Computed values

Task: estimate the r2SCAN meta-GGA result for Y3Co in Pnma, no. 62.
Answer: ΔE_f -0.03 eV per atom

Q: What does HSE06 hybrid DFT give for Ca4B6O13 in I-43m?
A: The ΔE_f is -2.78 eV per atom.

Task: estimate the r2SCAN meta-GGA result for Li3La2(BO3)3 in P21/c, no. 14.
Answer: ΔE_f -2.96 eV per atom

Task: estimate the r2SCAN meta-GGA result for Hf36PdSi17C18 in P-6m2, no. 187 (spin-paired calculation).
Answer: ΔE_f -0.84 eV per atom

Task: estimate the r²SCAN+rVV10 result for Y2IrGa3 in Cm, no. 8.
Answer: ΔE_f -0.83 eV per atom

Q: What does rev-vdW-DF2 give for Ta(NS2)8(AsF6)7F6 in C2/m, no. 12?
A: The ΔE_f is -1.54 eV per atom.

Q: What does r2SCAN meta-GGA give for Nb10Ge7 in P-31m?
A: The ΔE_f is -0.52 eV per atom.

Q: What does DFT-LDA give for SrPd5 in P6/mmm, no. 191?
A: The ΔE_f is -0.36 eV per atom.

Task: estimate the r²SCAN+U result for Fe3Te3O9(TeO3) in P21/c, no. 14.
Answer: ΔE_f -1.35 eV per atom

Task: estimate the r2SCAN meta-GGA result for Zr3SbN in Cmcm, no. 63.
Answer: ΔE_f -1.22 eV per atom

Q: What does HSE06 hybrid DFT give for NaC5H2O5N3·2H2O in P-1, no. 2?
A: The ΔE_f is -0.50 eV per atom.

Q: What does r2SCAN meta-GGA give for Er2RhAl4Ge2 in I4/mmm, no. 139?
A: The ΔE_f is -0.82 eV per atom.